Computed values

Formula  Space group  System  Functional  Remark  Result  lab value
Al5P3As2  R3m  neutral P-on-As antisite (site 2 of 2), 30-atom cell  HSE06@PBE  -  computed maximum gap around the Fermi energy 2.057 eV; computed energy gap between occupied and unoccupied states 2.057 eV  -
ordered Mg0.5Zn0.5F2  Cmmm  aluminum-for-zinc substitution, 1 in 4  PBE  -  computed maximum gap around the Fermi energy 4.460 eV; computed energy gap between occupied and unoccupied states 0.000 eV  -
ordered Ge1.5Si1.5N4  R3  oxygen-for-nitrogen substitution (next to 3 Si), 1 in 16  LDA  -  computed maximum gap around the Fermi energy 2.727 eV; computed energy gap between occupied and unoccupied states 0.000 eV  -
rocksalt rubidium bromide  Fm-3m  neutral vacancy on the bromine sublattice, 32-atom cell  PBEsol  -  computed maximum gap around the Fermi energy 3.616 eV; computed energy gap between occupied and unoccupied states 0.022 eV  undoped RbBr (rocksalt, Fm-3m): band gap 7.4 eV
Zr2HfSiO8  Cmmm  neutral zirconium-on-hafnium antisite, 48-atom cell  PBE0@PBE  -  computed maximum gap around the Fermi energy 5.132 eV; computed energy gap between occupied and unoccupied states 5.132 eV  -
Cd2ZnTe3  P3m1  mercury-for-cadmium substitution (site 1 of 2), 1 in 8  PBEsol  -  computed maximum gap around the Fermi energy 0.562 eV; computed energy gap between occupied and unoccupied states 0.562 eV  -
Zn3S2Se  Cm  neutral vacancy on the sulfur sublattice (site 4 of 4), 36-atom cell  LDA  -  computed maximum gap around the Fermi energy 1.567 eV; computed energy gap between occupied and unoccupied states 1.567 eV  -
α-quartz silica  -  neutral copper interstitial, 27-atom cell  PBE+D3(BJ)  doubtful  computed maximum gap around the Fermi energy 1.407 eV  undoped SiO2 (quartz, P3121): band gap 9.0 eV (approximate)
ordered In0.5Ga0.5S  P-6m2  cadmium-for-indium substitution, 25% Cd  PBE+D3(BJ)  -  computed maximum gap around the Fermi energy 0.619 eV; computed energy gap between occupied and unoccupied states 0.000 eV  -
ordered W0.75Mo0.25Se2  Pmm2  neutral molybdenum-on-tungsten antisite (site 1 of 3), 24-atom cell  HSE06@PBE  -  computed maximum gap around the Fermi energy 1.254 eV; computed energy gap between occupied and unoccupied states 1.254 eV  -
elpasolite Cs2NaYF6  Fm-3m  -  PBE  -  computed maximum gap around the Fermi energy 6.887 eV; computed energy gap between occupied and unoccupied states 6.887 eV  -
Mg6CdO7  R-3m  -  HSE06  -  computed maximum gap around the Fermi energy 4.133 eV; computed energy gap between occupied and unoccupied states 4.133 eV  -